First-principles data

1. hydrogen-passivated silicon (001) surface with 2×1 periodicity, reaction H* + H* → H2(g) (recombinative desorption) with one atom from each of two neighbouring top atoms that aren't dimerised (GeH-H and GeH-H), 2.36 nm² supercell: r²SCAN+rVV10 zero-point correction to the activation barrier -0.15 eV, zero-point correction to the reaction energy (to the separated products) -0.13 eV